Q: What does ωB97X-D3(BJ) give for the gas-phase ligand exchange Al(CH3)2Cl + SiH2Cl2 → AlH(CH3)Cl + SiHCl2CH3?
A: The newly formed Al–H bond distance in product 1 is 1.58 Å, the Mayer bond order (MBO) of the newly formed Al–H bond in the first product is 0.95, the Hirshfeld charge q(Al) in the first product is 0.55 e, the Si-C distance (new bond, second product) is 1.85 Å, the Mayer bond order between the newly bonded Si and C atoms in the second product is 1.15 and the Hirshfeld charge at the Si center of the second product is 0.36 e.

Task: estimate the DFT-PBEsol result for SrAu2In2 in Pnma (r2SCAN structure, axes b < a < c).
Answer: ρλ along the a axis at constant λ 23.6 ×10⁻¹⁶ Ω m², ρλ along the b axis at constant λ 14.4 ×10⁻¹⁶ Ω m², ρ₀λ product along c (constant mean free path approximation) 26.0 ×10⁻¹⁶ Ω m² and ρ_0λ from the directionally averaged conductivity in the constant-mean-free-path approximation 20.0 ×10⁻¹⁶ Ω m²

Q: What does harmonic transition-state theory on r2SCAN+rVV10//rev-vdW-DF2 give for SiClF2(a) → SiClF(a) + F(a) on the Si-terminated (111) face of NiSi2 (remark: the same calculation in rev-vdW-DF2 missed its lab check on barriers)?
A: The log10 k_f(200 °C) in s⁻¹ is 0.9, the log10 k_f(300 °C) in s⁻¹ is 2.9, the log10 k_f(400 °C) in s⁻¹ is 4.3 and the log10 of the reverse reaction rate per site in s⁻¹ at unit coverages and 300 °C is 5.8.

Task: estimate the RPBE ΔSCF on r2SCAN+rVV10 geometries result for an O atom (bonded to O, and to Rh of the surface) of intact adsorbed O2 on bare Rh(111) (coverage 1.01 per nm²).
Answer: O 1s core-level binding energy relative to E_F (calibrated against one experimental peak) 530.53 eV

Task: estimate the optB88-vdW//rev-vdW-DF2 result for CH3N(CH2)CH3(a) → CH3N(CH)CH3(a) + H(a) on the Al-terminated (110) face of Al3Ti (remark: not checked against measurements).
Answer: reaction energy at infinite separation of the adsorbed species 0.65 eV

Q: What does PBEsol ΔSCF on HSE06 geometries give for an O atom (bonded to 3 Hf at 2.07 to 2.31 Å and 1 Ti at 2.67 Å; bonded to the added Ti; 1.6 Å into the amorphous HfO2 from the interface) at Ti on Hf's site (charge -4; spin moment 2 μB; at the interface) in a stack of a-HfO2 on a-SiO2 (remark: atoms' shifts narrowly missed their lab check; one small model of the interface; includes a wider rearrangement of the stack; atoms move off their sites)?
A: The initial-state contribution to the O 1s core-level shift relative to the mean line position inside defect-free amorphous HfO2 is -1.03 eV and the final-state shift ΔE_FS(O 1s) vs. the mean line inside a-HfO2 without the defect is -0.20 eV.

Q: What does RPBE//rev-vdW-DF2 give for the dissociation of adsorbed SiClI into adsorbed SiCl and adsorbed I on the Si-terminated (021) surface of C49-TiSi2 (indexed with a < c < b) (remark: the saddle is mainly another motion than the bond's breaking)?
A: The barrier height from the adsorbed reactant to the transition state is 0.42 eV.

Task: estimate the r2SCAN + a Boltzmann size-effect model result for B2 MgAu in No. 221 ((001) top surface, current along [100], single crystal with fully diffuse surfaces) (remark: not checked against measurements; its bulk resistivity comes from a calculation that missed its lab check).
Answer: 295 K resistivity of a 5 nm-thick film 13.5 μΩ-cm, 295 K resistivity of a 10 nm-thick film 9.78 μΩ-cm and 295 K resistivity of a 20 nm-thick film 7.76 μΩ-cm

Q: What does DFT-PBEsol give for Hf0.5Zr0.5O2:Zn (Pca2₁, 3.12% cation-site substitution, 1.56% of O sites vacant for charge balance) ((001) film at -2% biaxial strain, one quasi-random Zr16Hf15ZnO63 cell) (remark: not checked against measurements)?
A: The average clamped static dielectric constant is 23.4, the low-frequency dielectric constant along the growth direction at constant strain is 26.3, the ⟨ε_∞⟩ is 5.31, the low-frequency dielectric constant along [100], the long axis, at constant strain is 20.0, the constant-strain static dielectric constant, b-axis component is 24.0 and the ε_c at fixed strain (static, polar axis) is 26.3.

Q: What does r2SCAN + Boltzmann transport give for atomically rough fcc Cu(100) (Cu adatoms on random lattice sites, θ = 0.5 ML) (mean of 2 samples, 102 Å² surface cell) (remark: this method missed its lab check)?
A: The diffusivity of surface scattering, 1 - p (0 if perfectly specular) is 0.510 and the thickness-normalized surface resistivity contribution, Δρ·t per surface, thick film is 5.82 μΩ cm nm.

Q: What does r2SCAN ΔSCF give for a Ru atom (bonded to 11 Ru at 2.55 to 2.75 Å; 2.6 Å from the defect's centre; 2.1 Å into the electrode from the electrode's outer plane) at a Ru vacancy (4.2 Å into the electrode from the electrode's outer plane) in a stack of amorphous SiO2 film with Ru(0001) top and bottom electrodes and 1.1 × 10¹⁴ cm⁻² of extra oxygen (remark: atoms' shifts narrowly missed their lab check; one small model of the interface)?
A: The Ru 3d binding-energy shift from gaseous RuO4 (Fermi-level reference for the solid, vacuum-level reference for the gas) is -15.19 eV and the Ru 3d core-level shift relative to the mean binding energy inside the defect-free electrode is -0.07 eV.

Task: estimate the DFT-HSE06 result for polar orthorhombic (Pca2_1) ZrO2, Y on 6.25% of cation sites, compensating O vacancies on 1.56% of O sites, uncompensated O vacancies on 3.12% of O sites (stress-free, one quasi-random Zr30Y2O61 cell) (remark: not checked against measurements).
Answer: calculated electronic band gap (counting any defect levels) 1.8 eV